PtAl in P213, free-standing 3.1 nm thick (110) film, 54 atomic layers, both faces Al-terminated and cut 0.65 Å above the next Al/Pt layer by RPBE on rescaled r²SCAN geometries (remark: this method missed its lab check on elements' work functions) => work function 4.53 eV
reaction IrO(MeCp)* → IrO* + (MeCp)* on Ir(100) by harmonic transition-state theory on r²SCAN+rVV10//rev-vdW-DF2 (remark: the same calculation in rev-vdW-DF2 missed its lab check on barriers; an adsorbate's ring lies on the surface, and has nearly left its metal) => log10 of the forward rate constant in s⁻¹ (200 °C) 11.4, log10 of the forward rate constant in s⁻¹ (300 °C) 11.7, log10 of the forward rate constant in s⁻¹ (400 °C) 11.9
4H-silicon carbide, O on the C site paired with O on the C site, 4H polytype, charge -1, C1 symmetry, local vibrational mode: the only one found about its light atoms, in a phonon gap by RPBE at r²SCAN's lattice (remark: its lab check passed, but had no case like this) => harmonic wavenumber 679 cm-1
gaseous Co(CH3NC(CH2)NCH3)(Me-amd), Me-amd: N,N'-dimethylacetamidinate by PBE0-D3(BJ)//ωB97X-D3(BJ) (remark: the singlet is spin-contaminated, so the true gap may be twice this; a ground state's spin is unsure) => energy of the singlet relative to the quintet 19.6 kJ/mol
CH3CH2CH* → CH3CH2C* + H* on Si/Ti-terminated Ti5Si3(0001) by RPBE//rev-vdW-DF2 (remark: the program warned about an electronic state) => activation barrier from the adsorbed reactant 0.53 eV
H loss from Si3H8* to give SiH3SiHSiH3* and H* on the Si-terminated (210) facet of TiSi (axis convention b < c < a) by optB88-vdW//rev-vdW-DF2 (remark: not checked against measurements; an adsorbate has partly split) => reaction energy (each species adsorbed separately) -0.28 eV
α-cristobalite SiO2(101) surface with 4.9 single silanol groups/nm², reaction Zn-O-H* + GaMe3 → Zn-O-GaMe2* + CH4 (next cycle's ligand exchange; following O-H* + ZnMe2 → O-ZnMe* + CH4 and then O-ZnMe* + H2O → O-Zn(OH)* + CH4; the grafted Zn is bonded to one O and one OH of the surface), 1.63 nm² supercell by transition-state theory on r²SCAN+rVV10 (remark: this method missed its lab check on barriers; a higher saddle may lie on the way; a lower path may exist) => log10 of the rate of crossing the barrier in s⁻¹ (from the gas at 1 Torr, per free site, 200 °C) 0.7, log10 of the rate of crossing the barrier in s⁻¹ (from the gas at 1 Torr, per free site, 300 °C) 0.7, log10 of the rate of crossing the barrier in s⁻¹ (from the gas at 1 Torr, per free site, 400 °C) 0.6, log10 of the rate constant of crossing the barrier in s⁻¹ (from the adsorbed state, 100 °C) -1.3, log10 of the rate constant of crossing the barrier in s⁻¹ (from the adsorbed state, 200 °C) 1.6, log10 of the rate constant of crossing the barrier in s⁻¹ (from the adsorbed state, 300 °C) 3.4
ZrSiO4 in I41/amd, vacancy of O next to a vacancy of O, charge -1, spin 1/2, about C2 symmetry, nucleus: O with 1 Si at 1.64 Å and 2 Zr at 2.12 to 2.23 Å, 2.23 Å from the atom with the most spin, mean of 2 alike by r²SCAN on HSE06 geometries (remark: this charge is never the stable one) => quadrupole coupling eQVzz/h of ¹⁷O -3.09 MHz, net spin on the atom (in its Voronoi cell) 0.024 electrons